Relaxed structures from a DFT study of these cases:
- (cyclopentadienyl)tris(dimethylamido)hafnium adsorbed on α-cristobalite SiO2(101) with 4.9 Si-H per nm²
- the reaction Si-H* + HfCp(NMe2)3 → Si-NMe2* + HfH(C5H5)(NMe2)2 (HfCp(NMe2)3 = (cyclopentadienyl)tris(dimethylamido)hafnium) on α-cristobalite SiO2(101) with 4.9 Si-H per nm²
- the reaction HfCp(NMe2)3 → Hf(C5H5)(NMe2)2* + NMe2* (opening one of the surface's Si-O bonds; HfCp(NMe2)3 = (cyclopentadienyl)tris(dimethylamido)hafnium) on α-cristobalite SiO2(101) with 4.9 Si-H per nm²

They can include metastable forms and reference structures, such as a clean host or a free molecule. Learned potentials proposed many of the starting structures, and made any amorphous part.

A slab (C11H39HfN3O56Si32), relaxed in r2SCAN+rVV10 with the first 40 atoms held:
142
Lattice="12.8567 0 0 -2.0524 12.6918 0 0 0 30" pbc="T T F"
H 7.08 2.814 6
H 3.353 5.987 6
H -0.375 9.16 6
H 8.755 12.333 6
H 1.73 0.184 6.474
H 10.859 3.357 6.474
H 7.132 6.53 6.474
H 3.405 9.703 6.474
O 5.86 1.102 7.332
O 2.133 4.275 7.332
O 11.262 7.448 7.332
O 7.535 10.621 7.332
Si 6.589 2.542 7.355
Si 2.862 5.715 7.355
Si -0.866 8.888 7.355
Si 8.264 12.061 7.355
Si 2.254 0.294 7.843
O 9.266 0.518 7.774
Si 11.383 3.467 7.843
O 5.539 3.691 7.774
Si 7.656 6.64 7.843
O 1.812 6.864 7.774
Si 3.929 9.813 7.843
O 10.942 10.037 7.774
O 0 2.816 7.898
O 9.129 5.989 7.898
O 5.402 9.162 7.898
O 1.675 12.335 7.898
Si 5.232 0.017 8.345
O 2.383 1.84 8.29
Si 1.505 3.19 8.345
O 11.512 5.013 8.29
Si 10.634 6.363 8.345
O 7.785 8.186 8.29
Si 6.907 9.536 8.345
O 4.058 11.358 8.29
O 7.806 2.577 8.414
O 4.078 5.75 8.414
O 0.351 8.923 8.414
O 9.48 12.096 8.414
Si 9.104 1.719 8.845
Si 5.376 4.892 8.845
Si 1.649 8.065 8.844
Si 10.778 11.238 8.847
O 10.408 2.673 8.866
O 6.681 5.846 8.865
O 2.954 9.018 8.865
O -0.775 12.192 8.865
O 5.272 0.651 9.832
O 1.536 3.813 9.836
O 10.66 6.99 9.835
O 6.937 10.162 9.835
O 8.901 1.125 10.33
O 5.168 4.304 10.331
O 1.444 7.473 10.329
O 10.581 10.646 10.336
Si 4.699 0.359 11.31
O 0.221 2.108 11.326
Si 0.975 3.538 11.322
O 9.37 5.281 11.341
Si 10.111 6.717 11.326
O 5.646 8.444 11.33
Si 6.38 9.884 11.322
O 1.904 11.615 11.282
O 3.652 1.513 11.728
O -0.062 4.704 11.734
O 9.063 7.874 11.74
O 5.33 11.037 11.737
Si 9.503 1.274 11.823
Si 5.78 4.444 11.82
Si 2.052 7.626 11.817
Si -1.67 10.798 11.828
O 10.971 0.608 11.906
O 7.251 3.784 11.881
O 3.523 6.962 11.896
O -0.202 10.134 11.917
Si 12.479 1.003 12.349
O 9.652 2.826 12.253
Si 8.755 4.17 12.347
O 5.92 5.993 12.266
Si 5.031 7.344 12.347
O 2.2 9.177 12.252
Si 1.313 10.532 12.336
O -1.531 12.351 12.257
O 5.895 0.382 12.399
O 2.184 3.562 12.397
O 11.326 6.765 12.391
O 7.59 9.929 12.394
O 8.509 0.508 12.836
Si 3.495 2.705 12.822
O 4.801 3.66 12.833
Si -0.232 5.894 12.829
O 1.072 6.854 12.838
Si 8.895 9.069 12.826
O 10.204 10.022 12.848
Si 5.16 12.232 12.825
H 12.516 1.522 13.725
H 8.773 4.675 13.727
H 5.062 7.867 13.723
H 1.377 11.085 13.695
H 3.314 2.16 14.171
H -0.433 5.358 14.177
H 8.694 8.535 14.176
H 4.981 11.693 14.177
H 3.063 5.44 14.408
H -0.246 8.786 14.646
H 2.372 8.292 14.833
H 1.271 3.775 15.024
H 10.145 6.198 15.07
H 10.807 7.795 15.424
C 3.139 5.599 15.496
C 0.346 8.852 15.548
C 1.731 8.595 15.645
H 3.578 6.583 15.664
H 3.849 4.851 15.881
C 10.458 6.872 15.884
C 1.381 4.109 16.067
N 1.855 5.48 16.147
H 0.407 3.994 16.549
H 9.55 7.105 16.463
H 2.079 3.416 16.56
H 10.7 4.297 16.558
N 11.474 6.269 16.716
C -0.125 9.201 16.837
C 2.12 8.779 16.991
Hf 0.583 6.794 17.058
H -1.146 9.44 17.096
C 10.936 5.059 17.318
H 3.113 8.637 17.393
C 0.971 9.157 17.73
H 10.001 5.27 17.859
H 11.642 4.627 18.029
H 2.479 4.943 18.789
H 0.938 9.362 18.79
N 0.767 6.13 18.977
H -0.939 7.226 19.532
C 1.807 5.314 19.563
C -0.148 6.622 19.986
H 1.382 4.449 20.094
H 2.406 5.875 20.297
H -0.637 5.795 20.524
H 0.361 7.242 20.741

A slab (C11H39HfN3O56Si32), relaxed in r2SCAN+rVV10 with the first 40 atoms held:
142
Lattice="12.8567 0 0 -2.0524 12.6918 0 0 0 30" pbc="T T F"
H 7.08 2.814 6
H 3.353 5.987 6
H -0.375 9.16 6
H 8.755 12.333 6
H 1.73 0.184 6.474
H 10.859 3.357 6.474
H 7.132 6.53 6.474
H 3.405 9.703 6.474
O 5.86 1.102 7.332
O 2.133 4.275 7.332
O 11.262 7.448 7.332
O 7.535 10.621 7.332
Si 6.589 2.542 7.355
Si 2.862 5.715 7.355
Si -0.866 8.888 7.355
Si 8.264 12.061 7.355
Si 2.254 0.294 7.843
O 9.266 0.518 7.774
Si 11.383 3.467 7.843
O 5.539 3.691 7.774
Si 7.656 6.64 7.843
O 1.812 6.864 7.774
Si 3.929 9.813 7.843
O 10.942 10.037 7.774
O 0 2.816 7.898
O 9.129 5.989 7.898
O 5.402 9.162 7.898
O 1.675 12.335 7.898
Si 5.232 0.017 8.345
O 2.383 1.84 8.29
Si 1.505 3.19 8.345
O 11.512 5.013 8.29
Si 10.634 6.363 8.345
O 7.785 8.186 8.29
Si 6.907 9.536 8.345
O 4.058 11.358 8.29
O 7.806 2.577 8.414
O 4.078 5.75 8.414
O 0.351 8.923 8.414
O 9.48 12.096 8.414
Si 9.104 1.719 8.846
Si 5.377 4.893 8.842
Si 1.649 8.065 8.846
Si 10.779 11.239 8.845
O 10.408 2.673 8.865
O 6.68 5.848 8.865
O 2.953 9.019 8.865
O -0.774 12.192 8.865
O 5.275 0.638 9.835
O 1.532 3.812 9.84
O 10.661 6.992 9.833
O 6.932 10.158 9.838
O 8.899 1.127 10.332
O 5.177 4.298 10.325
O 1.448 7.473 10.332
O 10.574 10.65 10.332
Si 4.687 0.373 11.311
O 0.189 2.119 11.316
Si 0.955 3.543 11.322
O 9.322 5.296 11.312
Si 10.083 6.723 11.314
O 5.588 8.477 11.331
Si 6.358 9.899 11.323
O 1.874 11.638 11.314
O 3.654 1.552 11.687
O -0.075 4.715 11.734
O 9.046 7.892 11.716
O 5.329 11.076 11.726
Si 9.491 1.292 11.827
Si 5.765 4.464 11.819
Si 2.034 7.633 11.83
Si -1.689 10.808 11.827
O 10.952 0.614 11.929
O 7.229 3.792 11.93
O 3.498 6.958 11.935
O -0.223 10.139 11.922
O 9.645 2.848 12.24
O 5.916 6.021 12.233
O 2.188 9.189 12.245
Si 12.466 1.012 12.348
Si 8.744 4.19 12.346
Si 1.29 10.533 12.346
O -1.543 12.362 12.251
O 5.873 0.399 12.409
O 2.146 3.549 12.418
O 11.279 6.748 12.398
Si 5.012 7.359 12.351
O 7.555 9.918 12.409
O 8.486 0.545 12.844
Si 3.482 2.713 12.811
O 4.751 3.716 12.822
Si -0.26 5.904 12.829
O 1.031 6.879 12.84
Si 8.877 9.073 12.819
O 10.168 10.046 12.837
Si 5.147 12.257 12.827
H 12.521 1.536 13.723
H 8.809 4.71 13.72
H 5.069 7.86 13.734
H 1.346 11.055 13.72
H 3.336 2.128 14.146
H -0.455 5.364 14.176
H 8.702 8.518 14.166
H 4.973 11.706 14.176
H 6.379 2.413 14.406
H 3.327 5.384 14.682
H 6.36 4.838 14.783
H 1.367 3.584 14.962
H 2.146 0.171 15.487
C 6.193 2.251 15.478
H 5.595 1.344 15.577
C 2.801 5.157 15.599
C 1.773 4.2 15.75
H 1.207 1.606 15.917
C 6.268 4.601 15.854
H 7.17 2.07 15.954
N 5.516 3.385 16.074
C 1.877 0.846 16.315
H 7.29 4.52 16.255
H 5.795 5.455 16.344
H 2.157 12.365 16.749
N 3.047 1.438 16.92
C 3.036 5.74 16.866
H 1.311 0.243 17.042
Hf 3.765 3.343 17.12
C 1.359 4.204 17.105
H 3.764 6.506 17.092
C 3.875 0.395 17.51
H 0.596 3.572 17.536
C 2.139 5.155 17.795
H 4.764 0.819 17.985
H 1.27 12.522 18.276
H 6.52 3.685 18.62
H 2.079 5.389 18.847
N 4.499 3.321 19.028
C 5.852 3.567 19.474
H 2.591 2.897 19.806
H 6.229 2.734 20.087
C 3.604 3.129 20.148
H 5.923 4.476 20.093
H 3.932 2.292 20.784
H 3.544 4.021 20.794

A slab (C11H39HfN3O56Si32), relaxed in r2SCAN+rVV10 with the first 40 atoms held:
142
Lattice="12.8567 0 0 -2.0524 12.6918 0 0 0 30" pbc="T T F"
H 7.08 2.814 6
H 3.353 5.987 6
H -0.375 9.16 6
H 8.755 12.333 6
H 1.73 0.184 6.474
H 10.859 3.357 6.474
H 7.132 6.53 6.474
H 3.405 9.703 6.474
O 5.86 1.102 7.332
O 2.133 4.275 7.332
O 11.262 7.448 7.332
O 7.535 10.621 7.332
Si 6.589 2.542 7.355
Si 2.862 5.715 7.355
Si -0.866 8.888 7.355
Si 8.264 12.061 7.355
Si 2.254 0.294 7.843
O 9.266 0.518 7.774
Si 11.383 3.467 7.843
O 5.539 3.691 7.774
Si 7.656 6.64 7.843
O 1.812 6.864 7.774
Si 3.929 9.813 7.843
O 10.942 10.037 7.774
O 0 2.816 7.898
O 9.129 5.989 7.898
O 5.402 9.162 7.898
O 1.675 12.335 7.898
Si 5.232 0.017 8.345
O 2.383 1.84 8.29
Si 1.505 3.19 8.345
O 11.512 5.013 8.29
Si 10.634 6.363 8.345
O 7.785 8.186 8.29
Si 6.907 9.536 8.345
O 4.058 11.358 8.29
O 7.806 2.577 8.414
O 4.078 5.75 8.414
O 0.351 8.923 8.414
O 9.48 12.096 8.414
Si 9.104 1.719 8.845
Si 5.376 4.893 8.844
Si 1.649 8.066 8.845
Si 10.778 11.238 8.846
O 10.408 2.673 8.865
O 6.68 5.846 8.865
O 2.953 9.018 8.865
O -0.774 12.193 8.865
O 5.266 0.637 9.839
O 1.534 3.81 9.838
O 10.672 6.994 9.833
O 6.944 10.158 9.835
O 8.902 1.128 10.331
O 5.162 4.302 10.328
O 1.441 7.475 10.331
O 10.576 10.648 10.332
Si 4.694 0.363 11.322
O 0.215 2.111 11.336
Si 0.969 3.541 11.324
O 9.355 5.282 11.301
Si 10.101 6.716 11.314
O 5.605 8.46 11.315
Si 6.366 9.887 11.315
O 1.88 11.629 11.319
O 3.659 1.533 11.729
O -0.068 4.708 11.733
O 9.058 7.877 11.723
O 5.334 11.061 11.71
Si 9.498 1.284 11.825
Si 5.774 4.459 11.815
Si 2.043 7.628 11.822
Si -1.685 10.8 11.827
O 10.964 0.614 11.917
O 7.244 3.797 11.879
O 3.507 6.954 11.904
O -0.219 10.129 11.917
O 9.644 2.839 12.249
O 5.92 6.012 12.244
O 2.194 9.181 12.249
Si 8.75 4.187 12.331
Si 5.016 7.352 12.339
Si 1.293 10.523 12.347
O -1.537 12.352 12.256
O 5.885 0.382 12.416
Si 12.473 1.004 12.357
O 2.174 3.571 12.404
O 11.296 6.741 12.403
O 7.562 9.901 12.403
O 8.501 0.521 12.834
Si 3.492 2.725 12.82
O 4.788 3.692 12.835
Si -0.243 5.896 12.826
O 1.051 6.867 12.841
Si 8.884 9.06 12.823
O 10.174 10.037 12.838
Si 5.161 12.233 12.824
H 12.515 1.517 13.735
H 8.786 4.723 13.7
H 5.056 7.868 13.716
H 1.344 11.042 13.723
H 7.09 2.433 14.15
H 3.315 2.18 14.172
H -0.423 5.352 14.176
H 8.712 8.507 14.17
H 4.997 11.663 14.163
H 7.786 11.433 14.623
H 9.43 2.389 15.094
H 6.285 9.517 15.137
H 5.748 2.031 15.217
C 6.75 2.456 15.195
H 4.781 0.086 15.321
H 6.668 3.519 15.477
C 7.804 11.65 15.702
H 10.012 0.035 15.809
H 3.542 10.324 15.978
N 7.655 1.746 16.071
C 8.939 2.43 16.08
H 8.684 11.143 16.127
C 6.416 9.794 16.197
H 8.814 3.494 16.332
C 2.987 12.447 16.316
N 6.581 11.219 16.358
H 7.302 9.25 16.556
C 3.413 11.149 16.663
H 9.614 1.991 16.817
H 5.554 9.426 16.752
Hf 7.459 0.002 17.15
C 5.022 0.542 17.493
H 4.753 1.586 17.555
C 3.667 11.127 18.055
H 4.022 10.283 18.627
C 3.386 12.417 18.571
N 8.613 0.49 18.759
H 7.804 11.501 18.829
H 7.557 2.292 18.994
C 7.585 12.396 19.411
H 10.569 0.279 19.523
C 8.32 1.697 19.504
H 5.538 0.032 19.601
H 9.214 2.331 19.608
H 7.282 12.082 20.423
H 7.957 1.479 20.521

A slab (C11H39HfN3O56Si32), relaxed in r2SCAN+rVV10 with the first 40 atoms held:
142
Lattice="12.8567 0 0 -2.0524 12.6918 0 0 0 30" pbc="T T F"
H 7.08 2.814 6
H 3.353 5.987 6
H -0.375 9.16 6
H 8.755 12.333 6
H 1.73 0.184 6.474
H 10.859 3.357 6.474
H 7.132 6.53 6.474
H 3.405 9.703 6.474
O 5.86 1.102 7.332
O 2.133 4.275 7.332
O 11.262 7.448 7.332
O 7.535 10.621 7.332
Si 6.589 2.542 7.355
Si 2.862 5.715 7.355
Si -0.866 8.888 7.355
Si 8.264 12.061 7.355
Si 2.254 0.294 7.843
O 9.266 0.518 7.774
Si 11.383 3.467 7.843
O 5.539 3.691 7.774
Si 7.656 6.64 7.843
O 1.812 6.864 7.774
Si 3.929 9.813 7.843
O 10.942 10.037 7.774
O 0 2.816 7.898
O 9.129 5.989 7.898
O 5.402 9.162 7.898
O 1.675 12.335 7.898
Si 5.232 0.017 8.345
O 2.383 1.84 8.29
Si 1.505 3.19 8.345
O 11.512 5.013 8.29
Si 10.634 6.363 8.345
O 7.785 8.186 8.29
Si 6.907 9.536 8.345
O 4.058 11.358 8.29
O 7.806 2.577 8.414
O 4.078 5.75 8.414
O 0.351 8.923 8.414
O 9.48 12.096 8.414
Si 9.104 1.719 8.845
Si 5.376 4.893 8.844
Si 1.649 8.065 8.847
Si 10.778 11.238 8.845
O 10.408 2.673 8.866
O 6.681 5.846 8.865
O 2.953 9.019 8.865
O -0.774 12.193 8.865
O 5.264 0.641 9.836
O 1.531 3.817 9.835
O 10.663 6.989 9.835
O 6.947 10.169 9.832
O 8.895 1.13 10.331
O 5.171 4.3 10.328
O 1.453 7.473 10.336
O 10.576 10.643 10.33
Si 4.703 0.364 11.322
O 0.244 2.107 11.343
Si 0.983 3.544 11.326
O 9.377 5.269 11.333
Si 10.109 6.71 11.323
O 5.634 8.44 11.281
Si 6.375 9.876 11.31
O 1.897 11.626 11.326
O 3.666 1.529 11.736
O -0.066 4.699 11.742
O 9.057 7.862 11.739
O 5.326 11.029 11.728
Si 9.508 1.269 11.82
Si 5.781 4.452 11.815
Si 2.058 7.625 11.828
Si -1.678 10.792 11.822
O 10.98 0.611 11.881
O 7.251 3.789 11.891
O 3.527 6.961 11.917
O -0.21 10.124 11.904
Si 12.483 0.996 12.347
O 9.646 2.817 12.268
Si 8.758 4.168 12.348
O 5.928 6.003 12.251
Si 5.042 7.358 12.336
O 2.196 9.177 12.257
Si 1.297 10.521 12.348
O -1.529 12.343 12.254
O 5.913 0.388 12.395
O 2.199 3.593 12.389
O 11.319 6.758 12.393
O 7.57 9.9 12.399
O 8.529 0.483 12.832
Si 3.496 2.721 12.828
O 4.802 3.679 12.836
Si -0.234 5.897 12.826
O 1.075 6.849 12.847
Si 8.888 9.058 12.826
O 10.185 10.025 12.835
Si 5.17 12.221 12.821
H 12.5 1.5 13.729
H 8.786 4.69 13.724
H 5.108 7.911 13.695
H 1.333 11.041 13.724
H 3.294 2.188 14.177
H -0.436 5.365 14.177
H 8.708 8.521 14.179
H 4.989 11.677 14.17
H 6.785 2.254 14.41
H 3.496 5.584 14.621
H 6.113 5.088 14.834
H 4.984 0.583 14.999
H 0.989 2.991 15.09
H 1.685 4.583 15.392
C 6.856 2.387 15.502
C 4.081 5.653 15.528
C 5.465 5.396 15.639
H 7.312 3.358 15.695
H 7.549 1.617 15.874
C 1.323 3.681 15.881
C 5.075 0.912 16.045
N 5.564 2.276 16.142
H 4.089 0.808 16.506
H 0.426 3.948 16.464
H 5.753 0.207 16.55
H 1.519 1.125 16.594
N 2.337 3.079 16.717
C 3.599 6.012 16.811
C 5.842 5.586 16.987
Hf 4.303 3.603 17.051
H 2.577 6.252 17.06
C 1.788 1.887 17.343
H 6.832 5.448 17.398
C 4.687 5.971 17.714
H 0.869 2.121 17.903
H 2.5 1.446 18.042
H 6.236 1.803 18.782
H 4.645 6.183 18.772
N 4.497 2.949 18.973
H 2.768 4.01 19.528
C 5.56 2.163 19.559
C 3.579 3.433 19.983
H 5.16 1.291 20.099
H 6.149 2.744 20.285
H 3.116 2.601 20.536
H 4.078 4.075 20.725

A slab (C11H39HfN3O56Si32), relaxed in r2SCAN+rVV10 with the first 40 atoms held:
142
Lattice="12.8567 0 0 -2.0524 12.6918 0 0 0 30" pbc="T T F"
H 7.08 2.814 6
H 3.353 5.987 6
H -0.375 9.16 6
H 8.755 12.333 6
H 1.73 0.184 6.474
H 10.859 3.357 6.474
H 7.132 6.53 6.474
H 3.405 9.703 6.474
O 5.86 1.102 7.332
O 2.133 4.275 7.332
O 11.262 7.448 7.332
O 7.535 10.621 7.332
Si 6.589 2.542 7.355
Si 2.862 5.715 7.355
Si -0.866 8.888 7.355
Si 8.264 12.061 7.355
Si 2.254 0.294 7.843
O 9.266 0.518 7.774
Si 11.383 3.467 7.843
O 5.539 3.691 7.774
Si 7.656 6.64 7.843
O 1.812 6.864 7.774
Si 3.929 9.813 7.843
O 10.942 10.037 7.774
O 0 2.816 7.898
O 9.129 5.989 7.898
O 5.402 9.162 7.898
O 1.675 12.335 7.898
Si 5.232 0.017 8.345
O 2.383 1.84 8.29
Si 1.505 3.19 8.345
O 11.512 5.013 8.29
Si 10.634 6.363 8.345
O 7.785 8.186 8.29
Si 6.907 9.536 8.345
O 4.058 11.358 8.29
O 7.806 2.577 8.414
O 4.078 5.75 8.414
O 0.351 8.923 8.414
O 9.48 12.096 8.414
Si 9.104 1.72 8.844
Si 5.376 4.892 8.844
Si 1.649 8.065 8.848
Si 10.778 11.239 8.844
O 10.408 2.674 8.865
O 6.68 5.846 8.865
O 2.953 9.019 8.865
O -0.774 12.192 8.865
O 5.269 0.645 9.834
O 1.541 3.817 9.834
O 10.664 6.994 9.833
O 6.933 10.156 9.84
O 8.903 1.126 10.328
O 5.171 4.287 10.324
O 1.45 7.479 10.338
O 10.573 10.647 10.329
Si 4.701 0.369 11.317
O 0.225 2.116 11.325
Si 0.979 3.545 11.321
O 9.339 5.294 11.315
Si 10.094 6.723 11.316
O 5.611 8.462 11.337
Si 6.369 9.89 11.328
O 1.906 11.625 11.312
O 3.653 1.527 11.722
O -0.062 4.712 11.723
O 9.057 7.889 11.727
O 5.337 11.062 11.74
Si 9.512 1.29 11.815
Si 5.779 4.443 11.812
Si 2.046 7.631 11.834
Si -1.676 10.805 11.818
O 10.977 0.617 11.901
O 7.248 3.781 11.898
O 3.509 6.958 11.93
O -0.21 10.134 11.897
O 9.665 2.845 12.232
O 5.915 5.998 12.23
O -1.524 12.357 12.243
Si 12.485 1.008 12.345
Si 8.755 4.181 12.337
O 2.191 9.183 12.266
Si 1.297 10.532 12.342
O 5.9 0.405 12.402
O 2.183 3.574 12.399
O 11.296 6.748 12.395
Si 5.025 7.347 12.358
O 7.572 9.92 12.409
O 8.517 0.538 12.835
Si 3.489 2.71 12.824
O 4.797 3.669 12.833
Si -0.249 5.895 12.817
O 1.045 6.868 12.847
Si 8.894 9.077 12.823
O 10.19 10.044 12.837
Si 5.17 12.259 12.826
H 12.525 1.52 13.723
H 8.797 4.693 13.715
H 5.083 7.838 13.741
H 1.328 11.069 13.71
H 3.31 2.156 14.168
H -0.444 5.345 14.162
H 8.726 8.532 14.174
H 5.004 11.736 14.183
H 3.738 5.201 14.482
H 3.578 9.781 14.667
H 7.173 6.673 14.82
H 6.043 5.346 15.096
H 1.481 6.336 15.337
H 1.345 8.992 15.434
C 3.337 5.127 15.482
C 6.686 6.067 15.599
H 4.993 9.458 15.679
C 3.925 9.682 15.708
C 2.138 5.724 15.932
H 7.488 5.513 16.114
H 3.797 10.667 16.183
H 7.275 8.534 16.369
N 3.195 8.655 16.416
C 1.782 8.967 16.446
N 5.94 6.895 16.518
H 4.853 3.892 16.555
C 3.924 4.442 16.575
H 1.601 9.952 16.901
H 1.224 8.232 17.032
C 6.831 7.873 17.128
Hf 3.993 6.927 17.152
C 1.99 5.422 17.305
C 3.094 4.625 17.701
H 7.663 7.383 17.658
H 6.297 8.497 17.848
H 1.184 5.744 17.948
H 3.27 4.239 18.693
N 4.17 7.406 19.132
H 3.114 9.213 19.138
H 5.326 5.686 19.497
C 3.593 8.527 19.838
C 4.851 6.508 20.04
H 4.361 9.09 20.391
H 5.644 7.029 20.598
H 2.84 8.208 20.577
H 4.167 6.068 20.784

A slab (C11H39HfN3O56Si32), relaxed in r2SCAN+rVV10 with the first 40 atoms held:
142
Lattice="12.8567 0 0 -2.0524 12.6918 0 0 0 30" pbc="T T F"
H 7.08 2.814 6
H 3.353 5.987 6
H -0.375 9.16 6
H 8.755 12.333 6
H 1.73 0.184 6.474
H 10.859 3.357 6.474
H 7.132 6.53 6.474
H 3.405 9.703 6.474
O 5.86 1.102 7.332
O 2.133 4.275 7.332
O 11.262 7.448 7.332
O 7.535 10.621 7.332
Si 6.589 2.542 7.355
Si 2.862 5.715 7.355
Si -0.866 8.888 7.355
Si 8.264 12.061 7.355
Si 2.254 0.294 7.843
O 9.266 0.518 7.774
Si 11.383 3.467 7.843
O 5.539 3.691 7.774
Si 7.656 6.64 7.843
O 1.812 6.864 7.774
Si 3.929 9.813 7.843
O 10.942 10.037 7.774
O 0 2.816 7.898
O 9.129 5.989 7.898
O 5.402 9.162 7.898
O 1.675 12.335 7.898
Si 5.232 0.017 8.345
O 2.383 1.84 8.29
Si 1.505 3.19 8.345
O 11.512 5.013 8.29
Si 10.634 6.363 8.345
O 7.785 8.186 8.29
Si 6.907 9.536 8.345
O 4.058 11.358 8.29
O 7.806 2.577 8.414
O 4.078 5.75 8.414
O 0.351 8.923 8.414
O 9.48 12.096 8.414
Si 9.104 1.719 8.846
Si 5.376 4.893 8.845
Si 1.649 8.065 8.846
Si 10.779 11.238 8.845
O 10.408 2.673 8.865
O 6.68 5.847 8.865
O 2.953 9.019 8.865
O -0.774 12.192 8.865
O 5.277 0.637 9.836
O 1.529 3.814 9.837
O 10.669 7.001 9.83
O 6.934 10.155 9.839
O 8.901 1.126 10.331
O 5.17 4.303 10.33
O 1.446 7.474 10.332
O 10.574 10.647 10.331
Si 4.694 0.366 11.314
O 0.215 2.113 11.333
Si 0.97 3.543 11.325
O 9.357 5.281 11.292
Si 10.097 6.718 11.31
O 5.608 8.458 11.334
Si 6.366 9.885 11.324
O 1.885 11.629 11.311
O 3.656 1.537 11.701
O -0.067 4.708 11.743
O 9.049 7.875 11.724
O 5.329 11.055 11.73
Si 9.5 1.283 11.824
Si 5.776 4.455 11.82
Si 2.043 7.631 11.826
Si -1.683 10.798 11.824
O 10.965 0.612 11.915
O 7.25 3.8 11.891
O 3.506 6.956 11.919
O -0.216 10.131 11.91
O 9.65 2.836 12.247
O 2.195 9.185 12.248
Si 8.761 4.187 12.33
O 5.916 6.007 12.254
Si 1.294 10.527 12.341
O -1.536 12.351 12.255
O 5.882 0.388 12.413
Si 12.475 1.004 12.352
O 2.179 3.57 12.398
O 11.294 6.749 12.395
Si 5.016 7.348 12.357
O 7.567 9.912 12.406
O 8.502 0.521 12.838
Si 3.493 2.712 12.814
O 4.792 3.676 12.831
Si -0.249 5.904 12.827
O 1.045 6.875 12.842
Si 8.884 9.062 12.821
O 10.18 10.03 12.836
Si 5.157 12.242 12.824
H 12.519 1.517 13.731
H 8.823 4.723 13.696
H 5.061 7.861 13.735
H 1.341 11.053 13.715
H 3.312 2.14 14.149
H 6.87 2.581 14.194
H -0.442 5.373 14.179
H 8.707 8.514 14.169
H 4.982 11.692 14.174
H 2.821 5.209 14.434
H 6.59 5.025 14.895
H 1.099 3.557 15.103
C 6.927 2.371 15.271
H 6.603 1.342 15.42
H 4.68 0.244 15.541
C 3.141 5.27 15.486
H 4.214 5.474 15.489
H 7.99 2.432 15.556
C 6.678 4.633 15.921
H 2.633 6.144 15.923
N 6.124 3.295 16.043
H 2.168 0.923 16.137
C 1.413 3.779 16.136
N 2.828 4.054 16.219
H 7.75 4.639 16.175
C 4.329 0.568 16.51
H 0.822 4.648 16.464
H 6.174 5.33 16.594
C 3 0.922 16.825
H 1.134 2.933 16.763
Hf 4.382 3.066 17.114
C 5.113 0.72 17.679
H 6.175 0.541 17.76
C 2.958 1.3 18.187
N 4.757 4.388 18.621
H 2.958 5.457 18.594
C 4.266 1.169 18.719
H 2.088 1.639 18.731
H 6.656 3.545 18.935
C 3.862 5.366 19.198
H 4.338 6.357 19.256
C 5.977 4.27 19.392
H 6.511 5.231 19.446
H 4.564 1.39 19.732
H 3.563 5.098 20.224
H 5.784 3.949 20.428

A slab (C2H21NO56Si32), relaxed in r2SCAN+rVV10 with the first 40 atoms held:
112
Lattice="12.8567 0 0 -2.0524 12.6918 0 0 0 30" pbc="T T F"
H 7.08 2.814 6
H 3.353 5.987 6
H -0.375 9.16 6
H 8.755 12.333 6
H 1.73 0.184 6.474
H 10.859 3.357 6.474
H 7.132 6.53 6.474
H 3.405 9.703 6.474
O 5.86 1.102 7.332
O 2.133 4.275 7.332
O 11.262 7.448 7.332
O 7.535 10.621 7.332
Si 6.589 2.542 7.355
Si 2.862 5.715 7.355
Si -0.866 8.888 7.355
Si 8.264 12.061 7.355
Si 2.254 0.294 7.843
O 9.266 0.518 7.774
Si 11.383 3.467 7.843
O 5.539 3.691 7.774
Si 7.656 6.64 7.843
O 1.812 6.864 7.774
Si 3.929 9.813 7.843
O 10.942 10.037 7.774
O 0 2.816 7.898
O 9.129 5.989 7.898
O 5.402 9.162 7.898
O 1.675 12.335 7.898
Si 5.232 0.017 8.345
O 2.383 1.84 8.29
Si 1.505 3.19 8.345
O 11.512 5.013 8.29
Si 10.634 6.363 8.345
O 7.785 8.186 8.29
Si 6.907 9.536 8.345
O 4.058 11.358 8.29
O 7.806 2.577 8.414
O 4.078 5.75 8.414
O 0.351 8.923 8.414
O 9.48 12.096 8.414
Si 9.104 1.72 8.843
Si 5.376 4.892 8.844
Si 1.65 8.065 8.845
Si 10.777 11.238 8.844
O 10.408 2.674 8.865
O 6.68 5.847 8.865
O 2.953 9.019 8.866
O -0.774 12.191 8.866
O 5.278 0.638 9.837
O 1.542 3.816 9.835
O 10.673 6.994 9.833
O 6.922 10.161 9.838
O 8.906 1.124 10.325
O 5.174 4.288 10.325
O 1.451 7.468 10.33
O 10.56 10.647 10.328
Si 4.733 0.353 11.33
O 0.241 2.099 11.318
Si 0.989 3.531 11.323
O 9.352 5.29 11.31
Si 10.111 6.716 11.319
Si 6.38 9.899 11.336
O 1.918 11.617 11.315
O 5.635 8.464 11.356
O 3.686 1.513 11.743
O -0.054 4.688 11.744
O 9.074 7.877 11.738
Si 9.521 1.289 11.809
Si 5.792 4.439 11.81
Si 2.059 7.618 11.819
Si -1.672 10.792 11.81
O 5.34 11.054 11.766
O 10.984 0.609 11.892
O 7.26 3.77 11.885
O 3.529 6.957 11.902
O -0.205 10.12 11.855
O 9.685 2.845 12.222
O 5.943 5.994 12.226
O -1.518 12.342 12.245
Si 12.493 0.994 12.337
Si 8.766 4.174 12.326
Si 5.042 7.332 12.348
O 2.195 9.171 12.252
Si 1.293 10.516 12.323
O 5.926 0.371 12.413
O 2.197 3.556 12.397
O 11.316 6.733 12.397
O 7.606 9.932 12.388
O 8.526 0.558 12.836
Si 3.513 2.709 12.824
O 4.808 3.68 12.838
Si -0.227 5.886 12.826
O 1.073 6.849 12.839
Si 8.905 9.073 12.824
O 10.214 10.025 12.844
Si 5.207 12.243 12.872
H 12.529 1.511 13.714
H 8.799 4.684 13.706
H 5.083 7.804 13.739
H 1.294 11.035 13.698
H 3.852 10.059 13.92
H 3.331 2.178 14.179
H -0.412 5.353 14.18
H 8.714 8.533 14.174
N 5.131 11.64 14.445
C 4.22 10.574 14.807
H 8.427 0.413 15.285
H 4.728 9.83 15.433
H 3.353 10.948 15.369
C 5.69 12.32 15.599
H 6.957 0.08 16.219
H 6.243 11.612 16.225
